First-principles data

Ba6IrN [C2/m] by r²SCAN+rVV10 → elastic constant (C46) -3.2 GPa